Within LDA, MoTaSTe3 in P3m1, #156 (remark: doubtful) is found to have a DOS near E_F (about ±0.4 eV) of 0.499 states/eV per atom.
Within LDA, Cd substituting for Al in Al in Fm-3m (1.85% Cd) (remark: doubtful: the k-mesh, or the interpolation on it, may be too coarse) is found to have a DOS near E_F (about ±0.4 eV) of 0.336 states/eV per atom.
Within r2SCAN, an As-on-Sn substitution (As_{Sn}) in AuSn in Cmcm, #63 (under -1.5% of biaxial strain in the (11-20) plane, 1 in 16) is found to have a DOS near E_F (about ±0.4 eV) of 0.339 states/eV per atom.
ordered Zr0.5Ti0.5N in Cmmm, #65 was studied in LDA, where its DOS near E_F (about ±0.4 eV) equals 0.405 states/eV per atom.
Within rev-vdW-DF2, Bi substituting for Se (site 3 of 5) in Pt3TeSe5 in P3m1 (1 in 20) is found to have a DOS near E_F (about ±0.4 eV) of 0.338 states/eV per atom.
An Al-on-Pt substitution (Al_{Pt}) (site 3 of 3) in Co4Pt3Pd in Pmmm, #47 (8.33% Al) was studied in PBEsol, where its DOS near E_F (about ±0.4 eV) equals 1.203 states/eV per atom, its spin polarisation in the vicinity of the Fermi level equals -60.81 %, its total spin magnetic moment of the cell equals 33.52 μB and its maximum local spin moment equals 1.800 μB.
Within WC, a Ga-on-Cu substitution (Ga_{Cu}) (next to 4 Al, 4 Cu and 4 Pd) in FePd3Cu3Al in P-4m2, #115 (8.33% Ga) is found to have a DOS near E_F (about ±0.4 eV) of 0.610 states/eV per atom, a spin polarisation in the vicinity of the Fermi level of -53.83 %, a total spin magnetic moment of the cell of 14.2 μB and a maximum local spin moment of 3.228 μB.
A neutral Nb-on-Co antisite defect (Nb_{Co}) in TiNbCo4 in F-43m, #216 (24-atom cell) was studied in PBE, where its DOS near E_F (about ±0.4 eV) equals 1.419 states/eV per atom and its maximum local spin moment equals 0.001 μB.
Within PBEsol, Ti3Ta5C4 in P3m1, #156 is found to have a DOS near E_F (about ±0.4 eV) of 0.620 states/eV per atom.
A15 trichromium silicide was studied in SCAN, where its DOS near E_F (about ±0.4 eV) equals 0.642 states/eV per atom.
Within PBEsol, a neutral vacancy on the Hf sublattice (V_{Hf}) (site 1 of 2) in Ni3Ti-type HfPd3 (32-atom cell) is found to have a DOS near E_F (about ±0.4 eV) of 0.481 states/eV per atom.
Within PBE, a C-on-N substitution (C_{N}) (site 7 of 7) in V2W5N7 in Amm2, #38 (14.3% C) is found to have a DOS near E_F (about ±0.4 eV) of 0.447 states/eV per atom.
Within PBEsol, CoNiPtSi6 in Imm2, #44 is found to have a DOS near E_F (about ±0.4 eV) of 0.174 states/eV per atom and a ΔH_mix relative to CoNi2Si6 (Immm) and CoPt2Si6 (Immm) of 12.57 meV per atom.
A Li-on-Ni substitution (Li_{Ni}) (9-fold site) in YNiAl in P31m, #157 (1 in 9) was studied in r2SCAN, where its DOS near E_F (about ±0.4 eV) equals 0.695 states/eV per atom.
Cu3AgIn3Sn in Pmm2, #25 was studied in PBE, where its DOS near E_F (about ±0.4 eV) equals 0.334 states/eV per atom and its ΔH_mix relative to Cu4In3Sn (Pmm2) and Ag4In3Sn (Pmm2) equals 14.58 meV per atom.
Within r2SCAN, a Hf-on-Ti substitution (Hf_{Ti}) (site 1 of 3) in Ti5Al2C3 MAX phase (1 in 20) is found to have a DOS near E_F (about ±0.4 eV) of 0.308 states/eV per atom.